[HSE06] FrKI2 [R-3m]: cell parameter a = 5.312 angstrom, cell length c = 26.40 angstrom, density = 3.984 g/cm3, ⟨dNN⟩ = 3.706 angstrom, minimum distance between any two atoms = 3.633 angstrom